Crystal; Space group; Case; Functional; Remark; Result
one H atom on free-standing graphene with a Stone-Wales defect; -; -; HSE06-D3(BJ) on r2SCAN+rVV10 geometries; barely checked against measurements; "binding energy (at its deepest site, against the free atom, positive if bound) 1.80 eV; energy relative to ½ H2 (at its deepest site) 0.46 eV; energy relative to an adatom on the pristine sheet (at its deepest site) -1.03 eV"
monoclinic HfO2(001) hydroxylated to 7.6 bridged OH groups/nm²; -; "Cl atom (bonded to Si; one of 2 alike) of intact adsorbed SiCl4, adsorption density 0.95 nm⁻²"; HSE06 ΔSCF on r2SCAN+rVV10 geometries; its lab check passed, but had no case like this; core-level Cl 2p3/2 binding energy (from the vacuum level of the adsorbate-free surface, calibrated to one measured line) 204.96 eV
α-Ga2O3 (R-3c) with F at 2.08% of the O positions and a dopant density of 1.3 × 10²¹ /cm³; -; periodically repeated neutral dopants, lattice constants fixed at the undoped r2SCAN values, no SOC; r2SCAN meta-GGA; the same calculation in HSE06 missed its lab check; "theoretical change in the band gap (undoped host with as many electrons in jellium) -0.018 eV; optical effective mass (undoped host with as many electrons in jellium) 0.437 m_e; unscreened plasma energy (undoped host with as many electrons in jellium) 2.02 eV"
antipolar o-Hf0.5Zr0.5O2 (Pbca); -; coherent with the (011) plane of the polar phase at +3% biaxial strain, in its own most stable orientation, one SQS supercell (Hf16Zr16O64); HSE06 on r2SCAN+rVV10 geometries; not checked against measurements; "highest filled level relative to the polar Pca21 film's (aligned at the anions) -0.04 eV; lowest empty level relative to the polar Pca21 film's (aligned at the anions) -0.24 eV"
amorphous SiO2 with 4.1 OH per nm²; -; band of the O-H stretch of weakly hydrogen-bonded OH bonded to Si (one mode per cell) at the reacting site after the step O-H* + O-Si(nPr)Cl2* → (O)2Si(nPr)Cl* + HCl (earlier: Si(nPr)Cl3 binds at O-H and loses Cl as HCl), 1.5 nm² cell; r2SCAN+rVV10; "such values missed their lab check in r2SCAN+rVV10; one small patch, and a learned potential made the glass; the product may have lower forms; rough for a hydrogen-bonded group"; anharmonic wavenumber (Morse estimate) 3587 cm-1
CoSi; P213; B20 structure, uniaxial tension along [111]; DFT (PBEsol); the same calculation in r2SCAN missed its lab check; ideal tensile strength (first peak of the true stress) 32.8 GPa
bulk crystalline PdCl2; Pnnm; etch reaction PdCl2(s) + H2O(g) → PdCl(OH)(g) + HCl(g); rev-vdW-DF2//r2SCAN+rVV10; "only r2SCAN+rVV10 has a lab check's verdict; another spin state is close in energy"; overall reaction energy per atom removed 3.48 eV
ZrSi2; Cmcm; free-standing wire, 0.84 nm across and running along [001],, longitudinal transport at 300 K, one 12-atom Zr4Si8 unit per period; PBEsol on rescaled r2SCAN geometries; not checked against measurements; "ballistic conductance (Fermi level shifted by -0.2 eV) 2.48 G₀; ballistic conductance (Fermi level shifted by -0.1 eV) 2.64 G₀; ballistic conductance (Fermi level shifted by +0.1 eV) 3.04 G₀; ballistic conductance (Fermi level shifted by +0.2 eV) 2.87 G₀"
elementary step Al(C2H5)2Cl* → Al(C2H5)2* + Cl* on the Al/Cu-terminated θ-CuAl2(101) surface; -; -; optB88-vdW//rev-vdW-DF2; this method puts whole depositions too far uphill; reaction energy (each species adsorbed separately) 0.18 eV
a shorted capacitor of polar (Pca21) Hf0.5Zr0.5O2 (001) on Ti-ended TiN(111) and under Au(111); -; 8 cation planes thick, ordered alloy, rock-salt TiN and fcc Au strained to fit the film, abrupt single-domain model, polarization counted from cubic fluorite, at the top electrode; spin-polarized r2SCAN+rVV10 on geometries relaxed without spin; "the same calculation in r2SCAN+rVV10 missed its lab check; an electrode reconstructed; includes any change in the interface's bonding"; change in the electron barrier on polarization switching (pointing away from the electrode minus toward it) -1.14 eV
interstitial F in amorphous In2O3; -; at a site where it rests at charge -1 as a fluoride ion, with F bonded to In at 2.29 Å, In at 2.29 Å, In at 2.56 Å, Fermi level at the conduction band minimum, against ½F2; HSE06 hybrid DFT; "a learned potential made the glass; not checked against measurements; one site in one model"; formation energy (charge -1) -3.06 eV
a Ge vacancy with added 3 H near the interface of pseudomorphic Si0.5Ge0.5 on Si(001); -; 3.5 Å into the Si0.5Ge0.5 from interface 1; HSE06 hybrid DFT; "one site in one model; not checked against measurements"; passivation reaction energy (negative if exothermic) exchanging atoms with H2 molecules (Fermi level at mid-gap of Si0.5Ge0.5) -1.42 eV